## short-circuited TiN(111)/Pca2_1-HfO2(001)/TiN(111) heterostructure with each electrode terminated by its Ti plane, 8 cation planes thick, rock-salt TiN strained to fit the film, abrupt single-domain model, polarization counted from cubic fluorite, with 1/2 O removed and 1/2 F added for each outermost cation at its top interface, polarized toward the top interface, planes counted from the interface that the polarization points away from
r2SCAN+rVV10 results
remark: not checked against measurements
DOS at the Fermi level in cation layer 7: 0.053 per eV per cation
DOS at the Fermi level in cation layer 8: 0.27 per eV per cation

## the reaction TiCpCl3* → Ti(cyclo[CCHCHCHCH])Cl3* + H* on Si-terminated C54-TiSi2(111) precovered with 17.6 Ti per nm², 1.36 nm² cell
harmonic transition-state theory on r2SCAN+rVV10//rev-vdW-DF2 results
remark: the same calculation in rev-vdW-DF2 missed its lab check on clean surfaces' barriers; only an estimate, as no saddle converged; may be too fast, as any rise to the separated fragments isn't counted; further bonds break past the saddle
log10 of the reactive uptake coefficient per gas-surface collision at T = 300 °C: 0.0

## the reaction CH3F* → CH3* + F* on Co/Si-terminated CoSi2(110)
rev-vdW-DF2 results
remark: this method missed its lab check
energy barrier for the surface reaction from the adsorbed initial state: 0.85 eV
apparent activation energy relative to the gas-phase reactant: 0.58 eV

## reaction Ru(C2H5)Cp(CO)2* + O* → Ru(CH3CH)Cp(CO)2* + OH* on Ru(10-15) precovered with 5.9 O per nm², 1.69 nm² surface supercell
r2SCAN+rVV10//rev-vdW-DF2 results
remark: the same calculation in rev-vdW-DF2 missed its lab check on clean surfaces' barriers; the layer rearranges into a higher form than its reference, and a lower one may exist; the search may have missed a lower arrangement of the layer; the clean surface's cell may differ in width; it binds differently on the clean surface
change in apparent activation energy relative to the clean surface, both measured from the gas phase: 0.35 eV

## gaseous Ti(CF3)4, name: tetrakis(trifluoromethyl)titanium
binary-encounter-Bethe (BEB) theory on Hartree-Fock orbitals with an ωB97M-V threshold results
remark: not checked against measurements; its ionization threshold is unsure
total electron impact ionisation cross-section at 100 eV: 18.3 Å²
total electron impact ionisation cross-section at 200 eV: 17.5 Å²
total electron impact ionisation cross-section at 500 eV: 11.9 Å²
total electron impact ionisation cross-section at 1000 eV: 7.71 Å²

## α-Al2O3, magnesium–zinc complex (Mg_Al–Zn_Al), charge 0, spin 1, about C1 symmetry, nucleus: O with 3 Al at 1.85 to 1.98 Å and 1 Zn at 1.93 Å, 2.89 Å from the atom with the most spin
DD-PBE0 on HSE06 geometries results
a_iso(¹⁷O): -12.6 MHz
anisotropic part b of the ¹⁷O hyperfine interaction (A∥ = a_iso + 2b): -13.5 MHz
¹⁷O CQ: -4.45 MHz
Voronoi spin population of the atom: 0.161 electrons

## Si, carbon–nitrogen complex (C_Si–N_i), net magnetization 0 μB (q = +1), 1 μB (q = 0)
DD-r2SCAN results
remark: such values missed their lab check
E_rel (q = +1, from the q = 0 geometry): 0.24 eV
HR factor, q = +1, starting at the q = 0 geometry: 9.3
effective vibrational energy ħΩ of the charge +1 state along the +1/0 configuration coordinate: 26 meV
E_rel (q = 0, from the q = +1 geometry): 0.17 eV
HR factor, q = 0, starting at the q = +1 geometry: 5.7
effective vibrational energy ħΩ of the charge 0 state along the +1/0 configuration coordinate: 31 meV

## InGaZnO4 (P2/m), Ga on Zn's site next to Li on Zn's site, Ga and Zn ordered in rows, charge +1, spin 1/2, about C1 symmetry, nucleus: Ga with 5 O at 1.87 to 2.12 Å, 1.92 Å from the atom with the most spin
r2SCAN on HSE06 geometries results
Voronoi spin population of the atom: -0.011 electrons

## amorphous oxide of In and Ga in the atomic ratio 1:2, Ga atom (bonded to 6 O; 3.65 Å from the defect) at interstitial H (charge -1; as a hydroxyl; nearest metals Ga at 2.4 Å, Ga at 2.6 Å, In at 2.6 Å, Ga at 2.7 Å and In at 3.0 Å)
LAK on r2SCAN geometries results
remark: such values missed their lab check; a learned potential made the glass; metals trap two of the electrons, and in HSE06 such forms are almost never as stable as charge +1; the sign means little, as η is near 1
gallium-71 quadrupolar coupling C_Q: 8.1 MHz

## gaseous Pt(MeCp)(CH3)Cl2
ωB97X-D3(BJ) results
net dipole moment: 7.62 D

## the aqueous cleavage of the Ga-O bond of GaF2(H2O)-OGa(OH)2(H2O) (a cluster model of Ga2O3) by HF2⁻, 3 further explicit waters, etchant at 1 mol/L, a path on which the metal first binds the new group
ωB97M-V/C-PCM//B3LYP-D4 results
remark: this method missed its lab check; includes the metal's uptake of water; the metal may hold too few waters; forms with a further bridge, which can be much lower, were left out
relative Gibbs energy of the pre-reactive complex (25 °C, separated reactants as zero): -46.8 kJ mol⁻¹
G(first intermediate) − G(separated reactants) at 25 °C (intermediate with the bond intact and a new non-water group on the metal): -64.8 kJ mol⁻¹

## the gas-phase protolysis Ru(NH2)Cl3 + NH3 → Ru(NH2)2Cl2 + HCl
ωB97M-V//ωB97X-D3(BJ) results
remark: this method missed its lab check on transition metals' reaction enthalpies
enthalpy of reaction at 298 K: 6.5 kJ mol⁻¹
reaction Gibbs energy ΔrG at 100 °C and 1 bar: 11.5 kJ mol⁻¹
reaction Gibbs energy ΔrG at 200 °C and 1 bar: 12.5 kJ mol⁻¹
reaction Gibbs energy ΔrG at 300 °C and 1 bar: 13.4 kJ mol⁻¹
reaction Gibbs energy ΔrG at 400 °C and 1 bar: 14.0 kJ mol⁻¹